First-principles data

Hf₃NbS₈ (P-3m1, #164) was studied in LDA, where its electronic density of states near the Fermi level (within about 0.4 eV) equals 0.297 states/eV per atom.

Within HSE06, ordered Si₁.₅Ge₀.₅C (Cm, #8) is found to have an electronic density of states near the Fermi level (within about 0.4 eV) of 0.120 states/eV per atom.

Ba5Ga (P4/mmm) was studied in HSE06, where its electronic density of states near the Fermi level (within about 0.4 eV) equals 1.173 states/eV per atom.

SiSe2 (P41212) was studied in r2SCAN, where its electronic density of states near the Fermi level (within about 0.4 eV) equals 0.121 states/eV per atom and its maximum zone-centre phonon frequency ω_max of the modelled cell equals 434.8 cm⁻¹.

Within r2SCAN, Ca₂Mg₄Pd₃Pt (Amm2, #38) is found to have an electronic density of states near the Fermi level (within about 0.4 eV) of 0.348 states/eV per atom, a maximum zone-centre phonon frequency ω_max of the modelled cell of 334.0 cm⁻¹ and an enthalpy of mixing ΔH_mix from the I4/mmm end members CaMg₂Pt₂ and CaMg₂Pd₂ of -0.742 meV/atom.

CrNbHfN₃ (Imm2, #44) was studied in PBEsol, where its electronic density of states near the Fermi level (within about 0.4 eV) equals 0.465 states/eV per atom, its spin polarization ratio near the Fermi energy equals 9.14 %, its maximum zone-centre phonon frequency ω_max of the modelled cell equals 652.8 cm⁻¹ and its maximum local spin moment equals 2.007 μ_B.

Au₃AsSe₄ (I-42m, #121) was studied in LDA, where its electronic density of states near the Fermi level (within about 0.4 eV) equals 0.491 states/eV per atom.

Within MS1, MnIr₃ (P4/mmm, #123) (+0.75% biaxial strain in the (110) plane) (remark: not the ground state) is found to have an electronic density of states near the Fermi level (within about 0.4 eV) of 0.949 states/eV per atom and a maximum local spin moment of 3.067 μ_B.

In₃GaAsN₂Sb (Cm, #8) was studied in rVV10, where its electronic density of states near the Fermi level (within about 0.4 eV) equals 0.172 states/eV per atom.

Within GAM, CaAu₂In (I4/mmm, #139) is found to have an electronic density of states near the Fermi level (within about 0.4 eV) of 0.392 states/eV per atom and a maximum zone-centre phonon frequency ω_max of the modelled cell of 197.3 cm⁻¹.

Within r2SCAN, Zr₃ZnIn₂ (P4/mmm, #123) is found to have an electronic density of states near the Fermi level (within about 0.4 eV) of 0.682 states/eV per atom.

Within r2SCAN, La₂RuAg (P2₁/m, #11) is found to have an electronic density of states near the Fermi level (within about 0.4 eV) of 0.575 states/eV per atom and a maximum zone-centre phonon frequency ω_max of the modelled cell of 145.4 cm⁻¹.

MnFeAl4 (P4/mmm) was studied in LDA, where its electronic density of states near the Fermi level (within about 0.4 eV) equals 0.584 states/eV per atom, its spin polarization ratio near the Fermi energy equals -38.25 % and its maximum local spin moment equals 0.992 μ_B.

TaIr₃Al₂ (P4/mmm, #123) was studied in SOGGA, where its electronic density of states near the Fermi level (within about 0.4 eV) equals 0.293 states/eV per atom.

ordered WGe₀.₂₅Si₁.₇₅ (P4mm, #99) was studied in r²SCAN+SOC, where its electronic density of states near the Fermi level (within about 0.4 eV) equals 0.114 states/eV per atom.

Au₅Sn (R32, #155) was studied in PBEsol, where its electronic density of states near the Fermi level (within about 0.4 eV) equals 0.275 states/eV per atom.

Ta3C2S (P63/mmc) (on the lattice of Ta3B2S) was studied in r2SCAN, where its electronic density of states near the Fermi level (within about 0.4 eV) equals 0.509 states/eV per atom.

Within r2SCAN, CrIr (P4/mmm, #123) is found to have an electronic density of states near the Fermi level (within about 0.4 eV) of 0.970 states/eV per atom and a maximum zone-centre phonon frequency ω_max of the modelled cell of 225.8 cm⁻¹.

Within r2SCAN, ZrMn₃CoCu (R3m, #160) (remark: doubtful: it relaxed to a cell whose proportions differ from the given one's by over 8%) is found to have an electronic density of states near the Fermi level (within about 0.4 eV) of 0.704 states/eV per atom, a spin polarization ratio near the Fermi energy of -40.65 %, a maximum zone-centre phonon frequency ω_max of the modelled cell of 372.6 cm⁻¹, a maximum local spin moment of 3.350 μ_B and an enthalpy of mixing ΔH_mix from the F-43m end members ZrCo₄Cu and ZrMn₄Cu of -211.7 meV/atom.

Within HSE06, CoNb (P4/mmm, #123) is found to have an electronic density of states near the Fermi level (within about 0.4 eV) of 0.801 states/eV per atom and a maximum zone-centre phonon frequency ω_max of the modelled cell of 280.9 cm⁻¹.

Ti₂Ta₂Cr (P-1, #2) was studied in r2SCAN, where its electronic density of states near the Fermi level (within about 0.4 eV) equals 1.199 states/eV per atom and its maximum zone-centre phonon frequency ω_max of the modelled cell equals 268.8 cm⁻¹.

TaNb₅S₆ (P-31m, #162) (+2% biaxial strain in the (0001) plane) was studied in r²SCAN+SOC, where its electronic density of states near the Fermi level (within about 0.4 eV) equals 0.608 states/eV per atom and its mean in-plane stress (negative in compression) equals 5.669 GPa.

Within WC, YHfRu2 (P4/mmm) is found to have an electronic density of states near the Fermi level (within about 0.4 eV) of 0.532 states/eV per atom.

Within rev-vdW-DF2, TaMo₂Cu₆Al₃ (Cmmm, #65) is found to have an electronic density of states near the Fermi level (within about 0.4 eV) of 0.374 states/eV per atom.

GdCo2Si2 (I4/mmm) was studied in PBEsol+U, where its electronic density of states near the Fermi level (within about 0.4 eV) equals 0.612 states/eV per atom and its maximum local spin moment equals 6.930 μ_B.

Ta₆CN₅ (R32, #155) was studied in r2SCAN, where its electronic density of states near the Fermi level (within about 0.4 eV) equals 0.314 states/eV per atom.

Within LDA (VWN), NbSn3S8 (P-3m1) (at 2 GPa) is found to have an electronic density of states near the Fermi level (within about 0.4 eV) of 0.303 states/eV per atom.

Within PBEsol, TiIrRh₂ (P4/mmm, #123) is found to have an electronic density of states near the Fermi level (within about 0.4 eV) of 0.829 states/eV per atom and a maximum zone-centre phonon frequency ω_max of the modelled cell of 268.4 cm⁻¹.

W₂Mo₂Si₇Ge (I4mm, #107) (at 4.5 GPa) was studied in optPBE-vdW, where its electronic density of states near the Fermi level (within about 0.4 eV) equals 0.145 states/eV per atom.

Zr₂VW (R-3m, #166) was studied in LDA (VWN), where its electronic density of states near the Fermi level (within about 0.4 eV) equals 1.521 states/eV per atom and its maximum local spin moment equals 1.587 μ_B.

Within rSCAN, B12SiC (R3m) is found to have an electronic density of states near the Fermi level (within about 0.4 eV) of 0.192 states/eV per atom.

W₂Ta₂Si₇Ge (I4mm, #107) was studied in r2SCAN, where its electronic density of states near the Fermi level (within about 0.4 eV) equals 0.210 states/eV per atom.